Simulation summary

Compound  Symmetry  System  lab value  Theory  Remark  Result
BiO(IO3)  Pca21, no. 29  magnesium on the bismuth site  -  r²SCAN+rVV10 with HSE06 band edges  -  (3+/2+) level relative to the valence band maximum 0.09 eV; (3+/2+) level's depth below the conduction band minimum 3.45 eV
KH4F5  I41/a  interstitial K, in the growth that favours it most  -  r²SCAN with HSE06 band edges  further charges may be stable  formation energy E_f of the defect with charge +1 for a Fermi level at the top of the valence band -3.91 eV
Y6PdZn5  Immm  (001) surface, ending in Y2Zn2 over Y2PdZn  -  r2SCAN meta-GGA  -  surface formation energy 1.19 J/m^2
fcc Ca(100) slab  -  Ca termination above Ca  Ca (Fm-3m): work function 2.9 eV (approximate)  r2SCAN meta-GGA  -  work function 2.78 eV
Sc0.5Cr0.5N  Fm-3m  random alloy  -  HSE06 hybrid DFT  -  calculated Eg 1.80 eV
M-LiTa3O8  -  tantalum on the lithium site, growth conditions giving the lowest defect formation energy  -  r²SCAN with HSE06 band edges  further charges may be stable  E_form (EF at midgap) -5.36 eV
In5Bi  R32, no. 155  -  -  r2SCAN meta-GGA  -  formation energy 0.04 eV per atom
TbH3  P-3c1  (10-11) surface, ending in 2 H over H and Tb  -  r2SCAN meta-GGA  -  surface formation energy 1.13 J/m^2
Ba5Si2N6  P212121, no. 19  potassium on the barium site, crystallographic site 4a located at 0.17, 0.74, 0.23  -  r²SCAN with HSE06 band edges  further charges may be stable  number of unpaired electrons per defect of charge 0 1; number of unpaired electrons per defect of charge -1 0.00
sulvanite-type Cu3VSe4  -  hydrogen in an interstitial position  -  r²SCAN with HSE06 band edges  -  zero-phonon line for electron capture in charge state +1 0.97 eV; relaxation energy E_rel (electron capture, initial charge +1) 0.10 eV; average phonon energy for electron capture in charge state +1 61 meV; classical CC-diagram barrier to nonradiative electron trapping by a defect of charge +1 1.87 eV; luminescence peak if a centre of charge +1 captures an electron radiatively 0.87 eV; FWHM at room temperature of the luminescence from electron capture by a centre of charge +1 0.20 eV
LaPdIn4(100) slab  Cmcm, no. 63  LaPdIn4 termination above LaPdIn4  -  r2SCAN meta-GGA  -  isotropic surface stress f (tensile positive) 1.6 N/m
Y3Ir(100) slab  Pnma, no. 62  2 Y termination above Ir  -  r2SCAN meta-GGA  -  shift of the outer Y atoms toward the vacuum, relative to the slab midplane -0.34 Å
NbV2B4(001) slab  Immm, no. 71  V termination above B  -  r2SCAN meta-GGA  -  surface formation energy 3.64 J/m^2
BAs  -  Br migration by the interstitial mechanism, zinc-blende, charge +1  -  CCSD(T) embedded in RPA+  The region's orbitals weren't clearly set apart from the rest in both structures, so the two regions may not be alike; The program warned of embedding_orbital_count_uncertain; this method missed its lab check  migration energy Em for 3D transport 1.11 eV
scheelite-type CaZnF4  -  native fluorine interstitial  -  r²SCAN with HSE06 band edges  further charges may be stable  (0/-) level relative to the valence band maximum 2.88 eV; (0/-) level's depth below the conduction band minimum 4.87 eV
SrCo3(P2O7)2(100) slab  P21/c, no. 14  O (out of PO) termination above half a plane of Sr, P (out of PO) and O, from the bulk band edges  -  HSE06 hybrid DFT  -  ionisation energy 7.40 eV
Ta4Nb3  R-3m  (10-11) surface, ending in half a plane of Nb over Nb and Ta  -  r2SCAN meta-GGA  -  shift of the outer Nb atoms toward the vacuum, relative to the slab midplane -0.35 Å
Zr3Mn2Ga6  Pmmn, no. 59  neutral zirconium vacancy, lattice site 2a (0.25 0.25 0.23), μ_Zr at the Zr-rich limit  -  r2SCAN meta-GGA  -  formation energy of the unrelaxed defect 3.09 eV; net magnetic moment change Δμ 0.0 Bohr magnetons
Sb2Te3(10-1) slab  C2/m, no. 12  Te termination above Sb  -  r²SCAN+rVV10  -  shift of the outer Te atoms toward the vacuum, relative to the slab midplane -0.13 Å
cubic CaF2  -  vanadium on the calcium site  -  HSE06 hybrid DFT  -  FWHM at room temperature of the luminescence from hole capture by a centre of charge 0 0.87 eV
galena (PbS)  Fm-3m, no. 225  lead on the sulfur site, growth conditions giving the lowest defect formation energy  -  r²SCAN+rVV10 with HSE06 band edges  further charges may be stable  formation energy E_f of the defect with charge +4 for a Fermi level at the top of the valence band 0.90 eV; formation energy E_f of the defect with charge +3 for a Fermi level at the top of the valence band 1.47 eV; formation energy E_f of the defect with charge +2 for a Fermi level at the top of the valence band 1.69 eV; formation energy E_f of the defect with charge +1 for a Fermi level at the top of the valence band 1.91 eV; formation energy E_f of the defect with charge 0 for a Fermi level at the top of the valence band 2.18 eV; formation energy E_f of the defect with charge -1 for a Fermi level at the top of the valence band 2.64 eV
Bi2MgO4(31-2) slab  C2/m, no. 12  Bi termination above O  -  r2SCAN meta-GGA  -  shift of the outer Bi atoms toward the vacuum, relative to the slab midplane -0.12 Å
In2Te2Se  Cc, no. 9  native selenium interstitial  -  r²SCAN+rVV10 with HSE06 band edges  -  number of unpaired electrons per defect of charge +2 0.00; number of unpaired electrons per defect of charge +1 1; number of unpaired electrons per defect of charge 0 0.00
NiPt3Te8  C2/m  -  -  HSE06 hybrid DFT  -  calculated electronic band gap of a single layer 0.56 eV